Computed values

formula & symmetry & case & method & electron affinity (EA) [eV] \\
\hline
Ca$_2$Cu$_2$AsSb & No. 187 & (11-20)-oriented surface, 4.3 Å film & DFT (r2SCAN) & 2.95 \\
SrCaTi2O6 & I-42m & (100) surface, 10.8 Å film & DFT (PBEsol) & 3.71 \\
InGaPSb & Cm & (010) surface, 10.6 Å film & DFT (PBEsol) & 4.16 \\
Li3Tl2Br5 & C2/m & (010) surface, 6.3 Å film & DFT (PBEsol) & 2.92 \\